Crystal; Case; Theory; Remark; Zn 1s XPS binding energy shift (initial-state approximation) referenced to the mean of all Zn sites in the defect-free film [eV]; Initial-state Zn 1s core-level binding energy shift relative to the same atom in the defect-free structure [eV]
amorphous Ga-Zn mixed oxide with a molar Ga-to-Zn ratio of 1:2; "Zn atom (bonded to 4 O; to 5 O without the defect; 3.59 Å from the defect) at an O vacancy holding two H (charge 0; as two H on metals; the missing O was bonded to 1 Ga and 3 Zn; nearest metals Ga at 1.7 Å, Zn at 2.2 Å, Zn at 2.4 Å, Zn at 2.5 Å and Zn at 3.3 Å)"; r2SCAN; "not checked against measurements; a learned potential made the glass; includes a lasting rearrangement of the glass; with the core hole its sign may differ"; 0.26; 0.28
amorphous In-Zn oxide (In:Zn = 1:5); "Zn atom (bonded to 4 O; 3.53 Å from the defect) at interstitial H (charge -1; as a hydroxyl; nearest metals Zn at 2.3 Å, Zn at 2.3 Å, Zn at 2.5 Å, Zn at 2.5 Å and In at 2.6 Å)"; r2SCAN; "not checked against measurements; a learned potential made the glass; it may ionize in a larger cell; metals trap two of the electrons, and in HSE06 such forms are almost never as stable as charge +1; without the cell's charged background, about 0.2 eV higher per unit of positive charge; with the core hole its sign may differ"; -0.06; 0.11
amorphous oxide with a metal composition of In:Ga:Zn = 2:1:3; "Zn atom (with a share of the trapped electrons; neighbours O at 2.01, 2.05 and 2.17 Å; nearest metal In at 2.77 Å; 4.71 Å from the defect) at interstitial H (charge -1; as a hydroxyl; nearest metals Zn at 2.2 Å, In at 2.4 Å, In at 2.6 Å, Zn at 2.7 Å and Zn at 2.8 Å)"; r2SCAN; "not checked against measurements; a learned potential made the glass; it may ionize in a larger cell; metals trap two of the electrons, and in HSE06 such forms are almost never as stable as charge +1; without the cell's charged background, about 0.2 eV higher per unit of positive charge; with the core hole its sign may differ"; 0.44; 0.39
amorphous In-Ga-Zn oxide (In:Ga:Zn = 3:2:1); "Zn atom (bonded to 4 O; 2.70 Å from the defect) at interstitial H (charge -1; as H on metal; nearest metals Ga at 1.6 Å, In at 2.3 Å, Zn at 2.7 Å, In at 2.8 Å and In at 3.3 Å)"; r2SCAN; "not checked against measurements; a learned potential made the glass; usually not the lowest form at this charge; without the cell's charged background, about 0.2 eV higher per unit of positive charge; with the core hole its sign may differ"; -0.01; 0.08